Calculated properties

| compound | symmetry | functional | remark | result |
|---|---|---|---|---|
| Na5NpO6 | C2/m | DFT (r2SCAN) | without LO-TO splitting | highest optical phonon frequency at Γ 685 cm^-1 |
| Cs$_3$B$_6$H$_{12}$S$_4$Br | No. 186 | DFT (r2SCAN) | signs depend on the cell's orientation | piezoelectric constant d15 -4.0 pC/N; piezoelectric constant d31 -3.5 pC/N; piezoelectric constant d33 8.3 pC/N |